DFT results

According to rev-vdW-DF2//r²SCAN+rVV10, the reaction Ru(tmm)(CO)3 → Ru(tmm)(CO)2* + CO (Ru(tmm)(CO)3 = tricarbonyl(trimethylenemethane)ruthenium) at a full inhibitor layer of pyridine (bound by pyridine + H* → C5H6N*; 1.4 per nm²) on amorphous TiO2 with 4.1 OH per 100 Å² of surface (lateral cell area: 1.46 nm²) (remark: not checked against measurements; one patch of a glass that a learned potential made; the reference layer relaxed to a lower form; the separated products may be too high) has a net reaction energy with reactants and products at infinite separation of 0.76 eV.
At the optB88-vdW//r²SCAN+rVV10 level, the reaction [C2H6N]* + HfCp2Cl2 → Cl* + [C2H6N]Hf(C5H5)2Cl (HfCp2Cl2 = dichlorobis(cyclopentadienyl)hafnium) at a full inhibitor layer of bis(dimethylamino)dimethylsilane (bound by SiMe2(NMe2)2 → SiC4H12N* + C2H6N*; 1.3 per nm²) on W(110) (clean surface) (lateral cell area: 1.48 nm²) (remark: not checked against measurements) shows a ΔE, separated reactants → adsorbed products of -0.23 eV and a net reaction energy with reactants and products at infinite separation of 0.84 eV.
At the rev-vdW-DF2 level, Ru(CH3C(CH)C(CH2)CH3)(CO)3* → Ru(CO)3* + CH3C(CH)C(CH2)CH3* on Ru(10-11) (remark: this method puts whole depositions too far uphill; a ligand is bound by another atom than usual) shows a reaction energy with each species adsorbed separately of -0.28 eV.
At the optB88-vdW//rev-vdW-DF2 level, splitting of chemisorbed CH3NH2 into adsorbed CH2NH2 and a hydrogen adatom on Al-terminated θ-CuAl2(001) (remark: not checked against measurements) shows a reaction energy with each species adsorbed separately of 0.20 eV.
At the r²SCAN+rVV10 level, the etch step *RhCl + *Cl → RhCl2(g) (the Rh is an adatom, and takes Cl from the terrace) on Rh(111) with a terrace Cl density of 6.0 per nm² (lateral cell area of 0.99 nm²) (remark: not checked against measurements; another form of the site takes a further ligand with no barrier; r2SCAN+rVV10's magnetism here may be an artefact) shows a ΔEr to the lowest-energy adsorbed product found of -0.97 eV.
At the ωB97M-V//r²SCAN+rVV10 level, the reaction N-H* + SiMe3(NEt2) → N-SiMe3* + HNEt2 (first ligand exchange) on beta-Si3N4 (0001) surface, 6.0 NH2/nm² + 6.0 NH/nm² (1.50 nm² slab cell) (remark: not checked against measurements; the by-product is still bonded) shows an E_rxn with the gaseous product still adsorbed, relative to the separated reactants of 0.99 eV.
According to RPBE//rev-vdW-DF2, the reaction Ir(acac)(CO)2* + O* → Ir(CO)2* + CH3C(O)2CHC(CH3)O* on Ir(111) (acac: acetylacetonate) (remark: this method puts whole depositions too far uphill) has a reaction energy with each species adsorbed separately of 0.54 eV.
At the optB88-vdW//rev-vdW-DF2 level, Nb(CH3)2Cl2(a) → Nb(CH3)2Cl(a) + Cl(a) on the Si-terminated (10-12) face of NbSi2 (remark: this method puts whole depositions too far uphill; the surface itself rearranges) shows a reaction energy with each species adsorbed separately of -0.33 eV.
At the ωB97M-V//r²SCAN+rVV10 with a CCSD(T) cluster correction level, the reaction Si2H5* → SiH* + SiH4(g) (elimination from an adsorbed fragment; the group's SiH3 leaves with one of its own H atoms) at two bonded surface atoms (Si-Si2H5 and Si-H) on otherwise H-terminated Si(110) (1.25 nm² slab cell) (remark: not checked against measurements) shows a reaction energy ΔEr to the isolated products of 2.28 eV.
At the optB88-vdW//rev-vdW-DF2 level, the elementary step SiCl2* → SiCl* + Cl* on the Si-terminated (011) surface of IrSi (axes b < a < c) (remark: not checked against measurements) shows a reaction energy with each species adsorbed separately of 0.01 eV.
According to RPBE//r²SCAN+rVV10, the reaction MoCl5 → MoCl4* + Cl* (dissociative adsorption) on adsorbate-free TiN(100) (1.16 nm² slab cell) (remark: not checked against measurements) has an energy of the product relative to the separated reactants of -3.97 eV.
At the rev-vdW-DF2 level, the reaction MoH2Cp2* + H* → MoHCp2* + H2* on Mo(111) (remark: this method puts whole depositions too far uphill) shows a reaction energy with each species adsorbed separately of -0.59 eV.
At the rev-vdW-DF2 level, the reaction Si2H6* → SiH3SiH2* + H* on Si-terminated tetragonal MoSi2(112) precovered with 4.0 N(CH3)2 per nm² (simulation cell of 1.24 nm² in the surface plane) (remark: not checked against measurements) shows a reaction energy with each species adsorbed separately of -0.42 eV.
According to rev-vdW-DF2, the reaction Cu(hfac)* + O* → Cu* + CF3C(O)2CHC(CF3)O* on Cu(111) (hfac: hexafluoroacetylacetonate) (remark: this method puts whole depositions too far uphill) has a reaction energy with each species adsorbed separately of 0.52 eV.
At the rev-vdW-DF2 level, Al(CH3)2Cl(a) → Al(CH3)2(a) + Cl(a) on IrAl(110)-Al/Ir (remark: this method puts whole depositions too far uphill) shows a reaction energy with each species adsorbed separately of 0.28 eV.
According to RPBE//rev-vdW-DF2, the reaction NiF* → Ni* + F* on Ni-terminated δ-Ni2Si(100) (axes b < a < c) (remark: this method puts whole depositions too far uphill) has a reaction energy with each species adsorbed separately of -0.62 eV.
At the rev-vdW-DF2 on r²SCAN+rVV10 geometries level, the reaction Si-O + H2O → Si-OH + H-O of one molecule with one Si-O bond in non-crystalline Y2Si2O7 (scission of one typical 1.66 Å bond, first shell of attacked Si: 4 O, of departing O: 1 Si + 2 Y, O-centered angles involving this bond 99° and 126°) (remark: the same calculation in r2SCAN+rVV10 missed its lab check on reaction energies; a learned potential made the glass; other bonds change too; the search is unsure in glasses with a metal) shows a reaction energy relative to the gas-phase molecule and the pristine glass (negative = exothermic) of 0.74 eV.
At the r²SCAN+rVV10//rev-vdW-DF2 level, SiHI(a) → SiI(a) + H(a) on NiSi(111)-Ni/Si (remark: not checked against measurements) shows a reaction energy with each species adsorbed separately of -1.06 eV.
According to rev-vdW-DF2//r²SCAN+rVV10, the reaction [C7H17NO2Si]H* + MoCl5 → [C7H17NO2Si]MoCl4* + HCl at a full inhibitor layer of (3-aminopropyl)triethoxysilane (bound by APTES + H* → SiC7H18NO2* + C2H6O; 1.4 per nm²), less one molecule per cell, on amorphous SiO2 with 4.1 OH per nm² (1.45 nm² cell) (remark: not checked against measurements; one patch of a glass that a learned potential made; the slab has a lower form) has a ΔE, separated reactants → adsorbed products of -0.33 eV.
According to optB88-vdW//r²SCAN+rVV10, the reaction WF6 → WF5* + F* on amorphous HfO2 with 6.7 OH per nm² (1.19 nm² cell) (remark: not checked against measurements; one patch of a glass that a learned potential made; other bonds change too) has an energy of the adsorbed products relative to the separated reactants, with surface annealing of -1.86 eV.
At the optB88-vdW//rev-vdW-DF2 level, the reaction MoO2Cl2* + SiCl3* → MoO2Cl* + SiCl4* on Si-terminated Mo3Si(110) (remark: this method puts whole depositions too far uphill) shows a reaction energy with each species adsorbed separately of 1.02 eV.
According to r²SCAN+rVV10//rev-vdW-DF2, the elementary step CHC* → CH* + C* on the Al-terminated (110) surface of γ-phase TiAl (remark: not checked against measurements; the slab's lower magnetic state isn't used) has a reaction energy with each species adsorbed separately of -0.23 eV.
According to PBE0-D3(BJ) on r²SCAN+rVV10 geometries, the reaction Hf-O + H2O → Hf-OH + H-O of one molecule with one Hf-O bond in non-crystalline HfSiO4 (at one Hf–O–Hf linkage of 149°, 1.87 Å breaking bond selected for a low-energy final state, target Hf bonded to 6 O, leaving O to 2 Hf) (remark: the same calculation in r2SCAN+rVV10 missed its lab check on reaction energies; a learned potential made the glass; other bonds change too; the search is unsure in glasses with a metal; the molecule splits at another bond first; the attacked bond doesn't fully break) has a reaction energy relative to the gas-phase molecule and the pristine glass (negative = exothermic) of -1.63 eV.
According to optB88-vdW//rev-vdW-DF2, the ε-TaN(10-11) surface reaction NH3(ad) + Br(ad) → NH2(ad) + HBr(ad) (N termination) (remark: not checked against measurements) has a reaction energy with each species adsorbed separately of 1.50 eV.
According to RPBE//rev-vdW-DF2, the reaction cyclo[C(CHC)CHCHCHCH]* → CHCHCHCHCCHC* on Ni(111) (remark: not checked against measurements) has a reaction energy with each species adsorbed separately of 0.71 eV.
According to optB88-vdW//rev-vdW-DF2, Hf(NH3)Cl4(a) → Hf(NH2)Cl4(a) + H(a) on HfN(100)-Hf/N (remark: this method puts whole depositions too far uphill; the program warned about an electronic state) has a reaction energy with each species adsorbed separately of -0.68 eV.
At the RPBE//rev-vdW-DF2 level, the reaction CH3C(CH2)CH2* → tmm* + H* on Mo/N-terminated β-Mo2N(001) (tmm: trimethylenemethane) (remark: not checked against measurements; the program warned about an electronic state) shows a reaction energy with each species adsorbed separately of -0.26 eV.
According to rev-vdW-DF2, the reaction Al(N(CH3)2)2(EtCp)* → Al(N(CH3)2)2* + (EtCp)* on Al/Ni-terminated NiAl(110) (remark: this method puts whole depositions too far uphill) has a reaction energy with each species adsorbed separately of -0.01 eV.
According to HSE06-D3(BJ)//r²SCAN+rVV10, the reaction [C6H6N]* + HfCl4 → Cl* + [C6H6N]HfCl3 at a full inhibitor layer of aniline (bound by aniline + OH* → C6H6N* + H2O; 4.2 per nm²) on Cu native-oxide surrogate, Cu2O(100) with 5.6 bridging OH per square nanometer (lateral cell area: 1.43 nm²) (remark: not checked against measurements) has a net reaction energy with reactants and products at infinite separation of 0.49 eV.
According to r²SCAN+rVV10, the reaction N-H* + RuCp2 → N-Ru(C5H5)* + CpH (RuCp2 = bis(cyclopentadienyl)ruthenium) on AlN(0001) with three NH2 and one NH3 per four surface Al atoms (lateral cell area: 1.00 nm²) (remark: not checked against measurements; the polar slab has an unscreened field) has a net reaction energy with reactants and products at infinite separation of 1.18 eV.
At the r²SCAN+rVV10//rev-vdW-DF2 level, WOCl4* + SiH3* → WOCl3* + SiH3Cl* on tetragonal WSi2(112) (Si termination) (remark: this method puts whole depositions too far uphill; the surface itself rearranges) shows a reaction energy with each species adsorbed separately of 0.03 eV.
According to PBE0-D3(BJ) on r²SCAN+rVV10 geometries, the reaction Si-O + H2S → Si-SH + H-O of one molecule with one Si-O bond in organosilicate glass (SiCOH) with two methyl groups to three Si (modelled as Si27C18O45H54) (at one 1.62 Å bond picked as typical, with the attacked Si bonded to 4 O, and the leaving O to 2 Si at an angle of 139° to the bond) (remark: the same calculation in r2SCAN+rVV10 missed its lab check on reaction energies; the glass is a bond-switching model) has a reaction energy relative to the gas-phase molecule and the pristine glass (negative = exothermic) of 0.61 eV.